Calculations on Si<sub>4</sub>TaW (space group P4/mmm) with r2SCAN yield a modulus of elasticity in shear of 184 GPa and a Young's modulus of elasticity of 429 GPa.
With r2SCAN, we obtain for Mn<sub>2</sub>TiW (space group Fm-3m) a modulus of elasticity in shear of 134 GPa and a Young's modulus of elasticity of 343 GPa.
Calculations on BiH<sub>2</sub>InO<sub>4</sub> (space group Cm) with r²SCAN+rVV10 yield a modulus of elasticity in shear of 23 GPa and a Young's modulus of elasticity of 64 GPa.
Calculations on CdGaSbTe (space group R3m) with r²SCAN+rVV10 yield a modulus of elasticity in shear of 23 GPa and a Young's modulus of elasticity of 58 GPa.
Calculations on CaGa<sub>2</sub>Ni (space group Cmcm) with r2SCAN yield a modulus of elasticity in shear of 40 GPa and a Young's modulus of elasticity of 100 GPa.
Calculations on Y2Zr2O7 (space group Fd-3m) with PBEsol yield a modulus of elasticity in shear of 93 GPa and a Young's modulus of elasticity of 237 GPa.
Calculations on MgNa<sub>2</sub>O<sub>8</sub>P<sub>2</sub>Sr (space group C2/c) with r2SCAN yield a modulus of elasticity in shear of 57 GPa and a Young's modulus of elasticity of 141 GPa.
With r2SCAN, we obtain for Hg2CdZnS4 (space group P-4) a modulus of elasticity in shear of 19 GPa and a Young's modulus of elasticity of 52 GPa.
Calculations on CCo<sub>2</sub>N (space group P-6m2) with PBEsol yield a modulus of elasticity in shear of 101 GPa and a Young's modulus of elasticity of 274 GPa.
Calculations on Sn<sub>5</sub>Te<sub>6</sub> (space group R-3m) with r²SCAN+rVV10 yield a modulus of elasticity in shear of 12 GPa and a Young's modulus of elasticity of 34 GPa.
Calculations on Ba3Th3MoSb2 (space group P-62m) with PBEsol yield a modulus of elasticity in shear of 21 GPa and a Young's modulus of elasticity of 54 GPa.
Calculations on Cd<sub>3</sub>NaO<sub>4</sub> (space group Pm-3m) with r2SCAN yield a modulus of elasticity in shear of 50 GPa and a Young's modulus of elasticity of 132 GPa.
Calculations on BaNiO3 (space group R-3m) with r²SCAN+U yield a modulus of elasticity in shear of 36 GPa and a Young's modulus of elasticity of 97 GPa.
With r²SCAN+rVV10, we obtain for Gd<sub>2</sub>HfMgO<sub>8</sub>Rb<sub>4</sub> (space group Cmcm) a modulus of elasticity in shear of 49 GPa and a Young's modulus of elasticity of 126 GPa.
With r²SCAN+U, we obtain for CrNb<sub>15</sub>Ni<sub>8</sub>O<sub>48</sub> (space group P1) a modulus of elasticity in shear of 76 GPa and a Young's modulus of elasticity of 198 GPa.
With r2SCAN, we obtain for Cs3Sb4 (space group Cmcm) a modulus of elasticity in shear of 5 GPa and a Young's modulus of elasticity of 12 GPa.
Calculations on O<sub>3</sub>RaSi (space group C2/c) with r2SCAN yield a modulus of elasticity in shear of 30 GPa and a Young's modulus of elasticity of 77 GPa.
With r²SCAN+rVV10, we obtain for HfSiSe (space group P-3m1) a modulus of elasticity in shear of 21 GPa and a Young's modulus of elasticity of 56 GPa.
Calculations on Cs<sub>8</sub>Mo<sub>3</sub>O<sub>16</sub>Ta (space group P-1) with r²SCAN+U yield a modulus of elasticity in shear of 7 GPa and a Young's modulus of elasticity of 18 GPa.
Calculations on Pt<sub>3</sub>Re (space group R-3m) with r2SCAN yield a modulus of elasticity in shear of 99 GPa and a Young's modulus of elasticity of 267 GPa.
Calculations on Fe<sub>8</sub>GaGe<sub>2</sub> (space group Immm) with r2SCAN yield a modulus of elasticity in shear of 39 GPa and a Young's modulus of elasticity of 107 GPa.
With r2SCAN, we obtain for LaNi (space group Cmcm) a modulus of elasticity in shear of 13 GPa and a Young's modulus of elasticity of 36 GPa.
With r²SCAN+rVV10, we obtain for C<sub>12</sub>CsHf<sub>16</sub>Sb<sub>8</sub> (space group P-3m1) a modulus of elasticity in shear of 33 GPa and a Young's modulus of elasticity of 85 GPa.
Calculations on cubic HoNi₄Zn (space group F-43m, No. 216) with r2SCAN yield a modulus of elasticity in shear of 61 GPa and a Young's modulus of elasticity of 163 GPa.